{"compound": "Zr5Pb3P", "space_group": "P63/mcm", "system": "S substituting for P, 1 in 4", "method": "HSE06", "DOS near EF (about ±0.4 eV) [states/eV per atom]": 0.403}
{"compound": "AuPdSb4", "space_group": "No. 123", "method": "r²SCAN", "DOS near EF (about ±0.4 eV) [states/eV per atom]": 0.382, "elastic modulus C11 [GPa]": 95.68, "elastic modulus C12 [GPa]": 87.53, "elastic modulus C13 [GPa]": 75.94, "elastic modulus C33 [GPa]": 108.3, "elastic modulus C44 [GPa]": -0.47}
{"compound": "PtVZr2", "space_group": "No. 123", "system": "neutral vanadium-site vacancy (v_V), 32-atom cell", "method": "r²SCAN", "DOS near EF (about ±0.4 eV) [states/eV per atom]": 0.730, "spin polarization ratio near the Fermi energy [%]": -38.08, "total magnetization of the cell [μ_B]": 11.2, "maximum site-projected spin moment [μ_B]": 2.031}
{"compound": "Al6RhGe2", "space_group": "No. 157", "system": "neutral germanium-site vacancy (V_Ge), 54-atom cell", "method": "r²SCAN", "DOS near EF (about ±0.4 eV) [states/eV per atom]": 0.237}
{"compound": "Ga3In2Sb5", "space_group": "No. 22", "method": "AM05", "DOS near EF (about ±0.4 eV) [states/eV per atom]": 0.409}
{"compound": "Sn2In5", "space_group": "No. 12", "system": "neutral hydrogen in an interstitial position (H_i), 28-atom cell", "method": "HSE06", "DOS near EF (about ±0.4 eV) [states/eV per atom]": 0.415}
{"compound": "Ga4Pd3Ba", "space_group": "No. 123", "method": "HSE03", "DOS near EF (about ±0.4 eV) [states/eV per atom]": 0.390, "shear modulus (VRH average) [GPa]": 16.17, "Hill-averaged Young's modulus [GPa]": 45.01, "elastic modulus C11 [GPa]": 120.6, "elastic modulus C12 [GPa]": 39.35, "elastic modulus C13 [GPa]": 52.28}
{"compound": "AlGaAs2", "space_group": "No. 164", "method": "GGA-PBEsol", "DOS near EF (about ±0.4 eV) [states/eV per atom]": 0.373}
{"compound": "Ni4Co", "space_group": "No. 166", "system": "neutral cobalt-site vacancy (V_Co), 35-atom cell", "method": "r²SCAN", "DOS near EF (about ±0.4 eV) [states/eV per atom]": 1.108, "spin polarization ratio near the Fermi energy [%]": -74.39, "total magnetization of the cell [μ_B]": 31.09, "maximum site-projected spin moment [μ_B]": 1.957}
{"compound": "CoNb", "space_group": "No. 194", "method": "r²SCAN", "DOS near EF (about ±0.4 eV) [states/eV per atom]": 1.127}
{"compound": "In3RuY", "space_group": "No. 221", "system": "neutral antisite ruthenium on the indium sublattice (Ru_In) (14-fold site), 30-atom cell", "method": "GGA-PBEsol", "DOS near EF (about ±0.4 eV) [states/eV per atom]": 0.628}
{"compound": "Ru4Ca3Ge4", "space_group": "No. 217", "system": "zinc incorporated on the germanium sublattice (Zn_Ge), 1 in 12", "method": "r²SCAN+SOC", "DOS near EF (about ±0.4 eV) [states/eV per atom]": 0.526}
{"compound": "AlAu4Pd", "space_group": "No. 38", "system": "cadmium incorporated on the palladium sublattice (Cd_Pd), 1 in 6", "method": "GGA-PBEsol", "DOS near EF (about ±0.4 eV) [states/eV per atom]": 0.342}
{"compound": "ScHf2La6", "space_group": "No. 71", "method": "r²SCAN", "DOS near EF (about ±0.4 eV) [states/eV per atom]": 1.413, "energy relative to the composition-weighted average of La2Sc and La2Hf in their Immm forms [meV per atom]": -2.518}
{"compound": "YNbN2", "space_group": "P63/mmc", "method": "r²SCAN", "remark": "doubtful: the average over energy may be far from the value at the Fermi level itself, and can even change the other way", "DOS near EF (about ±0.4 eV) [states/eV per atom]": 0.022}
{"compound": "Au2Sr2Ge3", "space_group": "No. 63", "method": "r²SCAN-L", "DOS near EF (about ±0.4 eV) [states/eV per atom]": 0.331}